Compound & System & Theory & Remark & Result \\
\hline
amorphous SiN:H network in which H makes up 20% of the atoms (Si$_{44}$N$_{62}$H$_{26}$ cell) & one Xe atom & PBE0-D3(BJ) on r²SCAN+rVV10 geometries & not checked against measurements; the glass is a bond-switching model; in some cells counted from a lower form of the glass & median percolation barrier for diffusion through 5 glass cells, each measured from its deepest site 4.37 eV \\
HfO$_{2}$ in the amorphous state & one Ne atom & r²SCAN+rVV10 & not checked against measurements; a learned potential made the glass; in some cells the gas only turns or shifts at the saddle, or a lower path may be missing, or a structure isn't fully relaxed & median percolation barrier for diffusion through 5 glass cells, each measured from its deepest site 2.14 eV; ZPE-corrected E$_{a}$ for diffusion (energy maximum on the lowest-barrier route through the amorphous solid, relative to the deepest site, median of 5 cells) 2.15 eV \\
amorphous SiBCN with 8% H (modelled as Si28B24N54C8H10) & one Ar atom, at one cell's bottleneck, in a ring of 8 Si, 3 B and 11 N atoms, centred 1.98 Å from the nearest atom of the undisturbed glass, closest contact Ar to H 2.27 Å & r²SCAN on r²SCAN+rVV10 geometries & not checked against measurements; the glass is a bond-switching model; counted from a lower form of the glass & migration barrier from the lowest-energy site to the highest saddle point on the most favorable path through the glass 1.78 eV \\
normal-density amorphous SiO$_{2}$ generated by bond switching & one triplet O2 molecule, at one cell's bottleneck, in a ring of 7 Si and 7 O atoms, centred 2.46 Å from the nearest atom of the undisturbed glass, closest contact O to O 2.52 Å & PBE0-D3(BJ) on r²SCAN+rVV10 geometries & the same calculation in r2SCAN+rVV10 missed its lab check on average over such films; the glass is a bond-switching model; the search can miss sites where the gas takes an electron or reacts; a structure isn't fully relaxed & migration barrier from the lowest-energy site to the highest saddle point on the most favorable path through the glass 0.82 eV \\
sp²-bonded a-BN & one NH3 molecule, at one cell's bottleneck, in a ring of 9 B and 9 N atoms, centred 2.48 Å from the nearest atom of the undisturbed glass, closest contact H to N 1.96 Å & PBE0-D3(BJ) on r²SCAN+rVV10 geometries & not checked against measurements; the glass is a bond-switching model; for the intact gas, which may also react with the glass; the barrier is only a lower bound for its path; one of the path's saddles is unconfirmed, so the barrier may be too low; a lower path may be missing; counted from a lower form of the glass & migration barrier from the lowest-energy site to the highest saddle point on the most favorable path through the glass 3.88 eV \\
hydrogenated amorphous silicon carbonitride (SiCN:H) with 21% H (modelled as Si46N32C26H28) & one N2 molecule, at one cell's bottleneck, in a ring of 11 Si, 5 C and 6 N atoms, centred 1.77 Å from the nearest atom of the undisturbed glass, closest contact N to H 2.08 Å & r²SCAN on r²SCAN+rVV10 geometries & not checked against measurements; the glass is a bond-switching model; for the intact gas, which may also react with the glass; counted from a lower form of the glass; the top is approximate, as no saddle converged & migration barrier from the lowest-energy site to the highest saddle point on the most favorable path through the glass 0.88 eV \\